First-principles data

- homogeneous gas reaction Ta(CH3)3Cl2 + H → Ta(CH2)(CH3)2Cl2 + H2 (abstraction by H): transition-state theory with Eckart tunneling on ωB97M-V//ωB97X-D3(BJ) (remark: not checked against measurements) log10 of the rate constant in cm³ molecule⁻¹ s⁻¹ (100 °C, high-pressure limit) -13.8, log10 of the rate constant in cm³ molecule⁻¹ s⁻¹ (200 °C, high-pressure limit) -13.0, log10 of the rate constant in cm³ molecule⁻¹ s⁻¹ (300 °C, high-pressure limit) -12.5, log10 of the rate constant in cm³ molecule⁻¹ s⁻¹ (400 °C, high-pressure limit) -12.1
- galena (PbS) in Fm-3m, interstitial H: DD-RSH-CAM distance from the H atom to its nearest neighbour, S (charge +1) 1.36 Å
- amorphous InGaZnO4 surface at a coverage of 6.9 OH per nm², surface Ga atom (bonded to 4 O, and to N of the adsorbate; 1.0 Å below the adsorbate-free surface's top heavy atom; one of 2 alike) beside intact adsorbed In(NMe2)3, surface coverage 0.86 nm⁻²: r2SCAN+rVV10 (remark: one small patch, and a learned potential made the glass; the surface is metastable, as it has a lower form) shortest bond length Ga-O 1.84 Å, longest bond length Ga-O 2.02 Å, bond length Ga-N (to the adsorbate) 2.02 Å
- gas-phase dissociative electron attachment e⁻ + LaCp2H → LaCp2⁻ + H: PBE0-D3(BJ)//ωB97X-D3(BJ) (remark: not checked against measurements; a ground state's spin is unsure) thermochemical threshold energy at 0 K 2.29 eV
- cuprite Cu2O, zinc replacing copper, charge -1, atom: Zn with 2 O at 1.98 Å and 1 Cu at 2.48 Å, part of the defect: r2SCAN ΔSCF (remark: such values missed their lab check, which had only other elements; less sure, as charge may have moved towards the hole) core-level Zn 2p binding-energy shift (relative to Zn on Cu's site at charge +1) -2.37 eV, final-state (screening) part of the Zn 2p shift (relative to Zn on Cu's site at charge +1) -0.24 eV
- 6-atom In cluster on the bare GaAs(110) surface, adsorbed without reacting with the surface: PBEsol (remark: the same calculation in r2SCAN+rVV10 missed its lab check; the flat form isn't level) energy of the heaped or upright form less the flat-lying form 0.56 eV
- layered hexagonal (held flat) AlN with Zn on 8.33% of the cation sites and Ti on 8.33% of the cation sites, clamped to the wurtzite phase's (0001) plane at -2% biaxial strain, one quasi-random Al40Zn4Ti4N48 cell: r2SCAN+rVV10 mean Bader charge of Al 2.52 e, mean Bader charge of Zn 1.11 e, mean Bader charge of Ti 2.04 e, mean Bader charge of N -2.37 e
- ordered AlSb0.125As0.875 in F-43m, rhenium replacing aluminum, ordered alloy, 16e Wyckoff site, mixed As3Sb1 coordination shell, average bond length 2.49 Å: r2SCAN Bader charge of the Re atom (defect charge +2) 0.44 e, Bader charge of the Re atom (defect charge 0) 0.30 e
- Ni_Al at the (211) twin boundary in θ-CuAl2, solute coverage 1.36 atoms/nm²: r2SCAN (remark: may include another fault beside the boundary) shortest Ni-Al distance 2.46 Å, shortest Ni-Cu distance 2.49 Å, expansion normal to the boundary, relative to the clean one -0.05 Å
- MoF6* → MoF5* + F* on Mo(110) precovered with 23.2 B/nm², slab area 1.12 × 10⁻¹⁴ cm² per cell: r2SCAN+rVV10//rev-vdW-DF2 (remark: this method puts whole depositions too far uphill; a ligand has nearly left the adsorbed molecule) reaction energy (each species adsorbed separately) -1.66 eV
- gaseous PMe2(NiPr2), name: (diisopropylamino)dimethylphosphine: ωB97X-D3(BJ) Hirshfeld charge on the P atom 0.14 e, Hirshfeld charge on each methyl ligand -0.04 e, Hirshfeld charge on the diisopropylamido ligand -0.06 e
- bare h-La2O3(0001), Si atom (in SiH3; bonded to 3 H, and to O of the surface) of reacted Si2H6 (split into SiH3 (on O) and SiH3 (on La)), surface coverage 0.83 nm⁻²: HSE06 ΔSCF on r2SCAN+rVV10 geometries (remark: its lab check passed, but had no case like this; other products may be lower; a little less sure, as it converged slowly) core-level Si 2p3/2 binding energy (from the vacuum level of the adsorbate-free surface, calibrated to one measured line) 105.91 eV
- gallium zinc oxide (amorphous, 1 Ga per 2 Zn), Ga atom (bonded to 4 O at 1.81 to 1.89 Å) (the higher in coupling of 2 such), sample 4, generated by quenching, no defect introduced: r2SCAN (remark: such values missed their lab check; a learned potential made the glass) quadrupole coupling C_Q of ⁷¹Ga 15.1 MHz, field-gradient asymmetry η 0.60
- OH-terminated amorphous SiO2 (4.1 OH nm⁻²), band of the antisymmetric C-H stretch of CH3 bonded to O (6 modes per cell) at the reacting site after the step O-H* + Si(nPr)(OMe)3 → O-Si(OMe)3* + C3H8, computational cell 1.5 nm² in area: rev-vdW-DF2 (remark: one small patch, and a learned potential made the glass; the product may have lower forms) mean length of the stretching bonds 1.101 Å
- α-Al2O3 in R-3c, interstitial Mo, net spin 2 μB at charge +4 and 3 μB at charge +3: DD-r2SCAN (remark: the same atoms are lower as another defect; an unsure charge correction; such values missed their lab check) emission width at 0 K (electron capture at charge +4) 0.80 eV, emission width at 0 K (hole capture at charge +3) 0.76 eV
- hydroxylated m-ZrO2(001) with 7.5 bridging OH/nm², band of the O-H stretch of hydrogen-bonded OH bonded to two Zr (4 modes per cell), computational cell 1.1 nm² in area: r2SCAN+rVV10 mean length of the stretching bonds 0.976 Å, Cartesian force constant between the bond's two atoms (along the bond) 42.7 eV/Å², hydrogen-bond length from H to O 2.06 Å
- Si-N bond-breaking reaction in wet etching of silicon nitride by aqueous H3PO4 plus H3O⁺ (cluster model Si(NHSiH3)(OH)2-NHSiH3), 3 more waters included explicitly, 1 mol dm⁻³ etchant with its components already associated, proceeds associatively: LC-ωPBE-D3(BJ)/SMD//B3LYP-D4 (remark: this method missed its lab check; the change with temperature is unreliable; ωB97M-V's Si-N barriers are far below those from measured etch rates) log10 of the Eyring rate per bond in s⁻¹ (80 °C, 1 mol/L of preassociated etchant) 7.1, log10 of the Eyring rate per bond in s⁻¹ (160 °C, 1 mol/L of preassociated etchant) 6.1
- amorphous La2Si2O7, reaction La-O + H2 → La-H + H-O of one molecule with one La-O bond, at one 2.53 Å bond picked as typical, with the attacked La bonded to 8 O, and the leaving O to 4 La at angles of 93°, 103° and 111° to the bond: r2SCAN on r2SCAN+rVV10 geometries (remark: the same calculation in r2SCAN+rVV10 missed its lab check on reaction energies; a learned potential made the glass; other bonds change too; the search is unsure in glasses with a metal; counted from a lower form of the glass) reaction energy (from the free gas and the empty glass, negative if favourable) 1.92 eV
- amorphous indium gallium zinc oxide with an atomic ratio of In:Ga:Zn = 2:1:2, O atom (bonded to 1 Ga and 3 Zn at 1.90 to 2.05 Å), sample 5, generated by quenching, no defect introduced: r2SCAN (remark: such values missed their lab check; a learned potential made the glass) quadrupole coupling C_Q of ¹⁷O 3.04 MHz, field-gradient asymmetry η 0.82
- bilayer of a-Al2O3 on top of a-InGa3Zn2O8, O atom (bonded to 1 Ga at 1.82 Å, 1 Zn at 1.98 Å and 1 In at 2.08 Å; 1.6 Å from the defect's centre; 3.0 Å into the amorphous InGa3Zn2O8 from the interface) at interstitial H (charge +1; 1.6 Å into the amorphous InGa3Zn2O8 from the interface) in a stack: PBEsol ΔSCF on HSE06 geometries (remark: atoms' shifts narrowly missed their lab check; one small model of the interface) core-level O 1s binding-energy shift (relative to the mean line inside the amorphous InGa3Zn2O8 without the defect) 0.38 eV, initial-state part of the O 1s shift (relative to the mean line inside the amorphous InGa3Zn2O8 without the defect) 0.26 eV, final-state (screening) part of the O 1s shift (relative to the mean line inside the amorphous InGa3Zn2O8 without the defect) 0.12 eV
- Co in P6_3/mmc, under hydrostatic tension: PBEsol magnetic moment (per 2-atom cell, at 0% mean linear strain) 3.14 μB, magnetic moment (per 2-atom cell, at 0.8% mean linear strain) 3.18 μB, magnetic moment (per 2-atom cell, at 2% mean linear strain) 3.23 μB, magnetic moment (per 2-atom cell, at 4% mean linear strain) 3.32 μB, magnetic moment (per 2-atom cell, at 6% mean linear strain) 3.4 μB
- clean Ir(111) surface, band of the Ir-F stretch of F bonded to Ir and Mo (2 modes per cell) at the reacting site after the step MoF6 → MoF5* + F*, computational cell 1.0 nm² in area: rev-vdW-DF2 (remark: such values missed their lab check in r2SCAN+rVV10; the product may have lower forms) harmonic wavenumber (intensity-weighted mean) 394 cm-1
- reaction Co(iPr-dad)2* → Co(iPr-dad)* + iPr-dad* on Si-terminated CoSi2(111) precovered with 2.0 N(CH3)2 per nm², 1.49 nm² cell, iPr-dad: 1,4-diisopropyl-1,4-diazabutadiene: optB88-vdW//rev-vdW-DF2 (remark: the same calculation in rev-vdW-DF2 missed its lab check on clean surfaces' barriers; the barrier may be too high, as the path starts above the reactants' lowest state; DFT didn't follow the whole path; it binds differently on the clean surface) energy of the transition state less that on the clean surface, both relative to the gas 1.30 eV
- phosphosilicate glass with one P to eight Si (modelled as Si32P4O74), reaction P-O + HBr → P-Br + H-O of one molecule with one P-O bond, at one 1.54 Å bond picked as typical, with the attacked P bonded to 4 O, and the leaving O to 1 P and 1 Si at an angle of 157° to the bond: rev-vdW-DF2 on r2SCAN+rVV10 geometries (remark: the same calculation in r2SCAN+rVV10 missed its lab check on reaction energies; the glass is a bond-switching model) reaction energy (from the free gas and the empty glass, negative if favourable) 0.90 eV
- Ru in P63/mmc, Ti-N pair (Ti on Ru's site and interstitial N), 96-site supercell, 3.36 Å apart, sharing 3 host neighbours, N beside 6 Ru: PBEsol on rescaled r2SCAN geometries (remark: not checked against measurements) binding energy (positive if they attract) 0.179 eV
- Si0.5Ge0.5(100)-(2×1), with one H on each dimer atom, band of the N-C stretch of CH2 bonded to C and N (mixed with the C-C stretch of CH3 bonded to C; the lower in wavenumber of 2 such; one mode per cell) at the reacting site after the step Si-H* + Hf(NEtMe)4 → Si-Hf(NEtMe)3* + HNEtMe, 1.2 nm² cell: r2SCAN+rVV10 (remark: one random arrangement of the alloy; the product may have lower forms) harmonic wavenumber 888 cm-1, harmonic wavenumber with D in place of H 738 cm-1
- complex between the products Rh(NH2)2F4 and HF of the gas-phase Rh(NH2)F5 + NH3 protolysis, 2S+1 = 2: r2SCAN-D4//ωB97X-D3(BJ) (remark: not checked against measurements; spin-contaminated) enthalpy at 298 K relative to the separated reactants -152.1 kJ/mol
- β-Ga2O3 in C2/m, Ca on Ga's site next to interstitial H, charge +1, spin 1/2, on the Ga site with 6 O at a mean 2.00 Å, about C1 symmetry, nucleus: H with 1 O at 1.00 Å, part of the defect, 4.24 Å from the atom with the most spin: PBEsol on HSE06 geometries isotropic ¹H hyperfine coupling a 0.00 MHz, axial ¹H hyperfine coupling b (A∥ = a + 2b) 0.62 MHz, net spin on the atom (in its Voronoi cell) 0.000 electrons
- additional N atom in a-W36Si14N50, averaged over supercells, no ZPE correction: r2SCAN (remark: not checked against measurements; an unconverged hop may be higher; one hop may have a higher saddle; leaves out a cell with no converged saddle; exchange with the host's own atoms wasn't searched, and may be easier; for H in metallic glasses such barriers are mostly above the measured ones; a learned potential made the glass) activation energy of permeation (per atom, from N2 gas) 1.92 eV, activation energy of diffusion 3.64 eV
- β-Si3N4(0001) with 6.0 × 10^14 cm⁻² NH2 and 6.0 × 10^14 cm⁻² NH, etch step (*N)2(*NH)SiF + HF(g) + iPrOH(g) → (*N)2SiF2···*NH2 + CH3(CH(CH3)(OH))(g) (HF adding across the Si-N back bond (to *NH), with iPrOH as the proton's relay), periodic surface cell, 1.50 nm² in area: rev-vdW-DF2//r2SCAN+rVV10 (remark: not checked against measurements) co-adsorption energy of both molecules before reaction (negative if bound) -1.29 eV, reaction energy (from the separated reactants to the separated products) 0.18 eV, reaction energy (from the separated reactants to the adsorbed products, before desorption) -0.47 eV, desorption energy of the gaseous product 0.66 eV
- amorphous indium gallium zinc oxide with an atomic ratio of In:Ga:Zn = 1:2:1, In atom (bonded to 5 O; 3.01 Å from the defect) at interstitial H (charge -1; as H on metal; nearest metals Ga at 1.6 Å, Zn at 2.6 Å, Ga at 2.8 Å, Zn at 2.9 Å and In at 3.0 Å): HSE06 on r2SCAN geometries (remark: such values missed their lab check, which had only other elements; a learned potential made the glass; usually not the lowest form at this charge; includes a lasting rearrangement of the glass) quadrupole coupling C_Q of ¹¹⁵In 468 MHz
- gallium zinc oxide (amorphous, 5 Ga per 1 Zn), O atom (bonded to 3 Ga; 2.99 Å from the defect) at interstitial H (charge -1; as a hydroxyl; nearest metals Ga at 2.4 Å, Ga at 2.6 Å, Zn at 2.6 Å, Ga at 2.7 Å and Zn at 2.9 Å): HSE06 on r2SCAN geometries (remark: such values missed their lab check; a learned potential made the glass; metals trap two of the electrons; includes a lasting rearrangement of the glass) quadrupole coupling C_Q of ¹⁷O 6.17 MHz